Compound; Symmetry; Case; Theory; Remark; Result
Ni3Fe(100) slab; I4/mmm; 3.5 Å film; DFT (PBE); -; "density of states N(E) averaged over approximately E_F ± 0.2 eV 1.259 states/eV per atom; degree of spin polarisation around E_F -68.66 %; highest spin moment of any atom 2.981 μB"
SrCu2Sb2(100) slab; P4/nmm; 4.5 Å film; r2SCAN meta-GGA; -; density of states N(E) averaged over approximately E_F ± 0.2 eV 0.361 states/eV per atom
PtPdSi2; Pmn21; (100) surface, 5.3 Å film; DFT (PBEsol); -; density of states N(E) averaged over approximately E_F ± 0.2 eV 0.392 states/eV per atom
NbTiO4(100) slab; Cmmm; 6.6 Å film; DFT (PBE); -; density of states N(E) averaged over approximately E_F ± 0.2 eV 0.453 states/eV per atom
BaCoNiAs2; I-4m2; (100) surface, 4.0 Å film; DFT (PBEsol); -; "density of states N(E) averaged over approximately E_F ± 0.2 eV 0.785 states/eV per atom; degree of spin polarisation around E_F -39.09 %; highest spin moment of any atom 0.809 μB"
Fe3Sn(0001) slab; P63/mmc; 4.3 Å film; r2SCAN meta-GGA; -; "density of states N(E) averaged over approximately E_F ± 0.2 eV 0.804 states/eV per atom; degree of spin polarisation around E_F -43.51 %; highest spin moment of any atom 2.855 μB"
C54 TiSi2(010) slab; Fddd; 4.1 Å film; DFT-LDA; -; density of states N(E) averaged over approximately E_F ± 0.2 eV 0.720 states/eV per atom
MgAg; R-3m; (11-20) surface, 7.5 Å film; BLYP; -; density of states N(E) averaged over approximately E_F ± 0.2 eV 0.411 states/eV per atom
Fe4Co; -; (100)-cut slab, about 11 Å thick ({211} on the underlying cubic axes); DFT (PBEsol); doubtful; "density of states N(E) averaged over approximately E_F ± 0.2 eV 0.638 states/eV per atom; degree of spin polarisation around E_F -27.04 %"
Heusler TiCo2Sn; Fm-3m; (110) surface, 8.6 Å film; DFT (PBE); -; "density of states N(E) averaged over approximately E_F ± 0.2 eV 0.699 states/eV per atom; degree of spin polarisation around E_F 12.00 %; highest spin moment of any atom 0.858 μB"
InTe; -; (001) film, about 9 Å thick, with Zn for the outermost In; RPBE; -; density of states N(E) averaged over approximately E_F ± 0.2 eV 0.350 states/eV per atom
face-centered cubic Pd(001) slab; -; 9.7 Å film; LDA+SOC; -; density of states N(E) averaged over approximately E_F ± 0.2 eV 2.028 states/eV per atom